Task: estimate the r2SCAN+SOC result for Na₆ICl₅ in C2/m, no. 12.
Answer: energy separation of the spin-split valence bands 0.00 meV, valence-band spin-splitting coefficient α 0.00 eV Å, conduction-band spin splitting 0.00 meV and linear spin-splitting coefficient of the conduction band 0.00 eV Å

Q: What does r2SCAN+SOC give for NaCN2H in Pbcm?
A: The energy separation of the spin-split valence bands is 0.00 meV, the valence-band spin-splitting coefficient α is 0.00 eV Å, the conduction-band spin splitting is 0.00 meV and the linear spin-splitting coefficient of the conduction band is 0.00 eV Å.

Task: estimate the r2SCAN+SOC result for YScIn2O6 in R3.
Answer: energy separation of the spin-split valence bands 17 meV and conduction-band spin splitting 0.00 meV

Task: estimate the r2SCAN+SOC result for PdSe₈Cl₂ in Pbca, no. 61.
Answer: energy separation of the spin-split valence bands 0.00 meV, valence-band spin-splitting coefficient α 0.00 eV Å, conduction-band spin splitting 0.00 meV and linear spin-splitting coefficient of the conduction band 0.00 eV Å

Task: estimate the r2SCAN+SOC result for Na3PaSn2Se6 in C2/m.
Answer: energy separation of the spin-split valence bands 0.00 meV, valence-band spin-splitting coefficient α 0.00 eV Å, conduction-band spin splitting 0.00 meV and linear spin-splitting coefficient of the conduction band 0.00 eV Å

Q: What does r2SCAN+SOC give for Na₅OsO₄N in Cmcm, no. 63?
A: The energy separation of the spin-split valence bands is 0.00 meV, the valence-band spin-splitting coefficient α is 0.00 eV Å, the conduction-band spin splitting is 0.00 meV and the linear spin-splitting coefficient of the conduction band is 0.00 eV Å.

Q: What does r2SCAN+SOC give for C₁₈H₂₀N₆O₆ in P-1, no. 2?
A: The energy separation of the spin-split valence bands is 0.00 meV, the valence-band spin-splitting coefficient α is 0.00 eV Å, the conduction-band spin splitting is 0.00 meV and the linear spin-splitting coefficient of the conduction band is 0.00 eV Å.

Task: estimate the r2SCAN+SOC result for calcium carbide-III.
Answer: energy separation of the spin-split valence bands 0.00 meV, valence-band spin-splitting coefficient α 0.00 eV Å, conduction-band spin splitting 0.00 meV and linear spin-splitting coefficient of the conduction band 0.00 eV Å

Task: estimate the r2SCAN+SOC result for Y₃AlS₆ in Cmc2₁, no. 36.
Answer: energy separation of the spin-split valence bands 0.00 meV and conduction-band spin splitting 0.00 meV

Task: estimate the r2SCAN+SOC result for Rb₄ZnH₆ in Cm, no. 8.
Answer: energy separation of the spin-split valence bands 5 meV and conduction-band spin splitting 6 meV

Task: estimate the r2SCAN+SOC result for Pb₆CdTeO₁₀ in C222₁, no. 20.
Answer: energy separation of the spin-split valence bands 16 meV, valence-band spin-splitting coefficient α 0.18 eV Å, conduction-band spin splitting 17 meV and linear spin-splitting coefficient of the conduction band 0.38 eV Å

Q: What does r2SCAN+SOC give for Rb₄OBrCl in Cmcm, no. 63?
A: The energy separation of the spin-split valence bands is 0.00 meV, the valence-band spin-splitting coefficient α is 0.00 eV Å, the conduction-band spin splitting is 0.00 meV and the linear spin-splitting coefficient of the conduction band is 0.00 eV Å.

Q: What does r2SCAN+SOC give for CH₇N₇O₄ in Pc, no. 7?
A: The energy separation of the spin-split valence bands is 0.00 meV and the conduction-band spin splitting is 0.00 meV.

Q: What does r2SCAN+SOC give for Cs₂LiSrCl₅ in Cmc2₁, no. 36?
A: The energy separation of the spin-split valence bands is 0.00 meV and the conduction-band spin splitting is 0.00 meV.

Q: What does r2SCAN+SOC give for Cs₂SnOS₂ in C2/m, no. 12?
A: The energy separation of the spin-split valence bands is 0.00 meV, the valence-band spin-splitting coefficient α is 0.00 eV Å, the conduction-band spin splitting is 0.00 meV and the linear spin-splitting coefficient of the conduction band is 0.00 eV Å.

Q: What does r2SCAN+SOC give for AcPtI in P-3m1, no. 164?
A: The energy separation of the spin-split valence bands is 0.00 meV, the valence-band spin-splitting coefficient α is 0.00 eV Å, the conduction-band spin splitting is 0.00 meV and the linear spin-splitting coefficient of the conduction band is 0.00 eV Å.

Task: estimate the r2SCAN+SOC result for Bi₁₂RuO₂₀ in I23, no. 197.
Answer: energy separation of the spin-split valence bands 4 meV and conduction-band spin splitting 110 meV

Task: estimate the r2SCAN+SOC result for Na₂Zn₂Si₂O₇ in Ama2, no. 40.
Answer: energy separation of the spin-split valence bands 0.00 meV and conduction-band spin splitting 0.00 meV

Task: estimate the r2SCAN+SOC result for CsYZnO₃ in Cmcm, no. 63.
Answer: energy separation of the spin-split valence bands 0.00 meV, valence-band spin-splitting coefficient α 0.00 eV Å, conduction-band spin splitting 0.00 meV and linear spin-splitting coefficient of the conduction band 0.00 eV Å

Q: What does r2SCAN+SOC give for Cs3Rb2TlCl6 in C2/m?
A: The energy separation of the spin-split valence bands is 0.00 meV, the valence-band spin-splitting coefficient α is 0.00 eV Å, the conduction-band spin splitting is 0.00 meV and the linear spin-splitting coefficient of the conduction band is 0.00 eV Å.

Task: estimate the r2SCAN+SOC result for K₂AgSbS₄ in Pnn2, no. 34.
Answer: energy separation of the spin-split valence bands 0.00 meV, valence-band spin-splitting coefficient α 0.05 eV Å and conduction-band spin splitting 0.00 meV

Q: What does r2SCAN+SOC give for Nb₃SI₆Br in P3m1, no. 156?
A: The energy separation of the spin-split valence bands is 31 meV, the valence-band spin-splitting coefficient α is 0.21 eV Å, the conduction-band spin splitting is 0.00 meV and the linear spin-splitting coefficient of the conduction band is 0.07 eV Å.

Q: What does r2SCAN+SOC give for C₁₂H₂₂O₂ in P2₁, no. 4?
A: The energy separation of the spin-split valence bands is 0.00 meV and the conduction-band spin splitting is 0.00 meV.

Task: estimate the r2SCAN+SOC result for CsBr₂ in I4/mmm, no. 139.
Answer: energy separation of the spin-split valence bands 0.00 meV, valence-band spin-splitting coefficient α 0.00 eV Å, conduction-band spin splitting 0.00 meV and linear spin-splitting coefficient of the conduction band 0.00 eV Å